Calculated properties

Formula	Symmetry	Case	Functional	Result	lab value
Ca2P2O7	C2/m	-	HSE06	density ρ 2.920 g/cm3; average nearest-neighbor distance 1.669 Å; lattice parameter a 6.876 Å; length of lattice vector b 9.156 Å; unit-cell edge length c 4.674 Å; β angle of the conventional unit cell 100.8 deg	Ca2P2O7 (phase not stated): density 3.09 g/cm³ (288 to 298 K)
1T-SnSe2	P-3m1	+0.75% uniaxial strain along [1-100]	HSE06+D3(BJ)	calculated smallest direct gap 1.851 eV	unstrained SnSe2 (CdI2 type (C6), P-3m1): smallest direct gap 1.62 eV (direct transition, optical absorption)
Mn3W3Si2	R32	-	PBEsol	density ρ 12.62 g/cm3; average nearest-neighbor distance 2.381 Å; lattice parameter a 6.619 Å; unit-cell edge length c 8.037 Å; mean bond length at the Mn site for 14-fold coordination 2.708 Å; mean bond length at the W site for 14-fold coordination 2.718 Å	-
SrFeRhP2	I-4m2	-	optB88-vdW	volume per atom 17.7 A^3/atom	-